Computed values

When Mn3In2O8 (P-1) is calculated with HSE, the calculated bandgap energy is 0.16 eV.
We ran r²SCAN on tetragonal Sc2TiSi2 (P4/mbm, #127) and found that its antiferromagnetic transition temperature is 479 K, its mean-field ordering temperature is 621 K, its Curie-Weiss temperature θ_CW is 294 K, its energy width of the spin-wave spectrum is 254 meV, its maximum spin wave speed c_max is 35 km/s and its lowest magnon velocity is 29 km/s.